[r2SCAN molecular dynamics] bare non-crystalline Al2O3, one impact of a neutral 25 eV Ar atom, incident along the normal, aimed at a point 0.1 Å from the middle of the widest gap between the top atoms, on a line that passes 0.60 Å from O 1.6 Å below the top and 1.78 Å from Al 1.7 Å below the top, slab at 0 K (remark: not checked against measurements; one trajectory, not a mean; a learned potential made the glass): number of the slab's original bonds that stay broken between surviving atoms after relaxing = 2, number of bonds formed anew between the slab's remaining atoms, relaxed structure = 5
[r2SCAN] rutile (titanium dioxide), Ga(Ti)-V(O), charge +1 (remark: such values missed their lab check, which had only other elements): ΔE_B(Ti 2p) w.r.t. perfect bulk (initial-state approx., 1 atom, 2.6 Å from defect center) = -0.36 eV, ΔE_B(Ti 2p) w.r.t. perfect bulk (initial-state approx., 1 atom, 3.1 Å from defect center) = -0.47 eV, ΔE_B(Ti 2p) w.r.t. perfect bulk (initial-state approx., 1 atom, 3.7 Å from defect center) = -0.07 eV, ΔE_B(Ti 2p) w.r.t. perfect bulk (initial-state approx., 1 atom, 4.6 Å from defect center) = 0.11 eV
[HSE06] ZnO (zinc oxide), sulfur diffusing interstitially, path: the lowest for long-range travel within one plane, charge +2 (remark: a rival form or path lies close; not checked against measurements): migration volume ΔV_m = ∂E_m/∂P = -6.3 Å3, strain derivative of the migration barrier for biaxial strain in the (001) plane (tensile positive) = 94 meV/%, lowest (signed) strain coefficient of the migration energy among orientations, under uniaxial tension along [100] = 12 meV/%, highest change in migration barrier per unit tensile strain over all orientations, uniaxial stress along [100] = 34 meV/%
[r2SCAN on HSE06 geometries] tetragonal germanium dioxide, Sb(Ge)-V(Ge), charge -2, spin 1/2, about C1 symmetry, nucleus: O with 2 Ge at 1.77 to 1.78 Å, 2.94 Å from the atom with the most spin (remark: the sign means little, as η is near 1): ¹⁷O quadrupolar coupling constant C_Q = -6.63 MHz
[r2SCAN-D4//ωB97X-D3(BJ)] gas-phase proton-transfer reaction MoO2Cl2 + CH3SH → MoO2(CH3S)Cl + HCl (remark: the same calculation in ωB97M-V missed its lab check on transition metals' reaction enthalpies): H(products) − H(reactants) at 298 K = 17.3 kJ mol⁻¹
[rev-vdW-DF2] CH3NC(CH3)N(ads) on the mixed Ni–Si termination of NiSi(010) (unit cell edges b < a < c): sum of net atomic Bader charges over the adsorbate = -1.40 e, work-function difference between the surface with and without the adsorbate, one adsorbate per 1.16 nm² = -0.85 eV, wavenumber of the stiffest harmonic adsorbate mode = 3040 cm⁻¹
[PBEsol on HSE06 geometries] β-Si3N4 (P63/m), B on Si's site next to Ti on Si's site, charge 0, spin 1/2, about Cs symmetry, nucleus: Ti with 4 N at 1.86 to 1.96 Å, part of the defect, 1.96 Å from the atom with the most spin (remark: not checked against measurements): e²qQ/h of ⁴⁷Ti = 23.5 MHz
[r2SCAN+rVV10 on rescaled r2SCAN geometries] Ru2Al3 (I4/mmm), P(i), most stable site, P next to 2 Al and 4 Ru, P taken from P2 gas (remark: not checked against measurements): solution energy without ZPE correction = 1.51 eV, solution energy including r2SCAN zero-point energy = 1.57 eV
[rev-vdW-DF2] parallel bilayer of GaSe-type AlS on GaS midway between AbbA BccB and AbbA CaaC stacking, sites lettered from the bottom, anions in capitals, strained to a common lattice (remark: not checked against measurements): energy referenced to the AbbA BccB configuration = 12.66 meV per unit cell, vertical distance between the nearest atomic planes of adjacent layers = 3.262 Å, dipole potential step (upper vacuum relative to lower vacuum) = 24.6 mV
[r2SCAN+rVV10] lone B ad-atom on Al(110): d_min(adatom–Al) at the saddle point of the lowest-energy hopping path = 2.07 Å, z_TS − z_top(clean) for the lowest-barrier hop = 0.18 Å, Bader charge at the saddle point of the lowest-barrier hop = -2.78 e, size of the adatom's Hirshfeld spin moment at the activated state of the easiest hop = 0.00 Bohr magnetons
[HSE06] ordered Hf0.5Zr0.5O2 (Pc), Co(Hf), polar orthorhombic phase, Hf and Zr in alternate (001) planes, charge +1, spin 1, about C1 symmetry, nucleus: O with 1 Co at 1.94 Å, 1 Hf at 2.07 Å and 1 Zr at 2.20 Å, 1.94 Å from the atom with the most spin (remark: a lower, rearranged state exists; the ground state is unsure): oxygen-17 hyperfine interaction tensor eigenvalue closest to zero = 4.10 MHz, ¹⁷O A-tensor eigenvalue of intermediate magnitude = -5.04 MHz, ¹⁷O principal hyperfine coupling constant (largest in magnitude) = -23.5 MHz, core-polarization contribution to the ¹⁷O isotropic hyperfine coupling constant = 1.93 MHz
[r2SCAN+rVV10] bare (110)-oriented Mo, band of the Ga-C stretch of CH3 bonded to Ga (one mode per cell) at the reacting site after the step GaMe3 → GaMe2* + Me*, 1.1 nm² cell (remark: not checked against measurements; the product may have lower forms): I_IR per cell (E ⊥ surface) = 5.8 km/mol